ordered Ge0.5Si0.5C (P-6m2, no. 187), point defect Al_Ge, on 1 of 9 sublattice sites by LDA (remark: doubtful: it includes the strain energy of another functional's geometry) => substitutional energy 0.6 eV
LiInO2 (I41/amd, no. 141), point defect Zn_Li, on 1 of 8 sublattice sites by r²SCAN => substitutional energy 2.9 eV